Calculated properties

ABW-type CsFeSiO$_{4}$; PBE+U; magnetic moment 0.00 μB per atom